First-principles data

According to G₀W₀@r²SCAN, with spin-orbit coupling where it matters, at 300 K, orthorhombic C1 Si1 (Pbca) (start: r²SCAN, carriers: holes) has a density-of-states mass of the holes by G0W0 of 1.57 mₑ. According to r²SCAN+U, Na2Ni5O10 (C2/m) has a shear modulus of 39 GPa and a Young's modulus of 101 GPa. At the DFT-r2SCAN level, rhombohedral C1 N3 Nb2 Ti2 (R-3m) shows a shear modulus of 186 GPa and a Young's modulus of 462 GPa. At the DFT-PBEsol level, a (21-30)-oriented hexagonal Bi1 Hg5 Li3 surface (P-62m) shows a surface energy of 0.6 J/m².